Simulation summary

Crystal  Space group  Method  Elastic tensor component C11 [GPa]  Elastic tensor component C12 [GPa]  Elastic tensor component C44 [GPa]
Y4ON3  Pm-3m  r²SCAN  350  80.7  119